Calculated properties

With DFT-r2SCAN, we obtain for Ti2TcHg in P4/mmm, tetragonal a shear modulus of 64 GPa and a Young's modulus of 167 GPa. With DFT-r2SCAN, we obtain for half-Heusler TiRhSb a shear modulus of 62 GPa and a Young's modulus of 164 GPa. With DFT-r2SCAN, we obtain for YAl3N4 in Cm, monoclinic a shear modulus of 64 GPa and a Young's modulus of 171 GPa. Calculations on Mn3B in Pnma with DFT-r2SCAN yield a shear modulus of 114 GPa and a Young's modulus of 251 GPa. Calculations on ordered InSb0.5P0.5 in I-42d, tetragonal with r2SCAN+rVV10 yield a shear modulus of 28 GPa and a Young's modulus of 71 GPa. Calculations on Cr3B2 in P4/mbm, tetragonal (no spin) with DFT-r2SCAN yield a shear modulus of 220 GPa and a Young's modulus of 538 GPa. Calculations on CaZnOS in P63mc, hexagonal with DFT-r2SCAN yield a shear modulus of 38 GPa and a Young's modulus of 98 GPa. With DFT-r2SCAN, we obtain for MnPd5 in P-62m, hexagonal a shear modulus of 52 GPa and a Young's modulus of 142 GPa. Calculations on ZnFeSi2O6 in C2/c with r2SCAN+U yield a shear modulus of 54 GPa and a Young's modulus of 136 GPa. Calculations on antiperovskite Mn4N with DFT-r2SCAN yield a shear modulus of 92 GPa and a Young's modulus of 224 GPa. Calculations on CaMgSi in Pnma with r2SCAN+rVV10 yield a shear modulus of 45 GPa and a Young's modulus of 106 GPa. Calculations on YCoGa3Ge in I4mm, tetragonal with DFT-r2SCAN yield a shear modulus of 57 GPa and a Young's modulus of 143 GPa.